{"formula": "transition state in the aqueous oxidation of the Si-H bond of SiH-H on an edge of a ten-atom cage cut from silicon and capped with H, as on a (100) face (a cluster model of silicon) by peracetic acid with HF", "case": "3 further explicit waters, etchant at 1 mol/L, its parts already together, one-step oxidation; at this point: Si-O forms, H-O forms, Si-H breaks, O-O breaks and 4 H transfers", "xc": "ωB97M-V/SMD//B3LYP-D4", "Wiberg bond index of the Si–H bond to the leaving group": 0.66, "IAO charge on the central Si atom [e]": 0.56, "q_IAO(leaving H) [e]": -0.11, "Wiberg bond index of the forming Si–O bond": 0.43}
{"formula": "second transition state in the aqueous cleavage of the Si-H bond of Si(SiH3)F2-H (a cluster model of silicon) by acid hydrolysis with H3O⁺", "case": "3 further explicit waters, etchant at 1 mol/L, associative path; at this point: H transfer", "xc": "ωB97M-V/SMD//B3LYP-D4", "Wiberg bond index of the Si–H bond to the leaving group": 0.87, "IAO charge on the central Si atom [e]": 1.31, "q_IAO(leaving H) [e]": -0.20}
{"formula": "intermediate in the aqueous cleavage of the Si-H bond of SiH(OH)2-H by water", "case": "3 further explicit waters, in pure water, associative path; at this point: adduct", "xc": "ωB97M-V/SMD//B3LYP-D4", "Wiberg bond index of the Si–H bond to the leaving group": 0.74, "IAO charge on the central Si atom [e]": 1.38, "q_IAO(leaving H) [e]": -0.31}
{"formula": "first transition state in the aqueous oxidation of the Si-H bond of SiH(SiH3)2-H (a cluster model of silicon) by H2O2", "case": "4 further explicit waters, etchant at 1 mol/L, multistep oxidation; at this point: Si-O forms and 2 H transfers", "xc": "ωB97M-V/SMD//B3LYP-D4", "Wiberg bond index of the Si–H bond to the leaving group": 0.90, "IAO charge on the central Si atom [e]": 0.34, "q_IAO(leaving H) [e]": -0.15, "Wiberg bond index of the forming Si–O bond": 0.26}
{"formula": "the first transition state in the aqueous oxidation of the Si-H bond of SiH(SiH3)(OH)-H (a cluster model of silicon) by HO2⁻", "case": "3 further explicit waters, etchant at 1 mol/L, multistep oxidation; at this point: Si-O forms", "xc": "ωB97M-V/SMD//B3LYP-D4", "Wiberg bond index of the Si–H bond to the leaving group": 0.88, "IAO charge on the central Si atom [e]": 0.86, "q_IAO(leaving H) [e]": -0.19, "Wiberg bond index of the forming Si–O bond": 0.18}